According to DFT-LDA, chalcopyrite silver aluminum disulfide [I4̄2d] has a ΔHf of -0.88 eV per atom.
According to DFT (PBEsol), Si substituting for B in BAl3As4 [Amm2] (1 in 4) has a calculated largest gap near EF of 0.304 eV and a calculated energy gap between occupied and unoccupied states of 0.000 eV.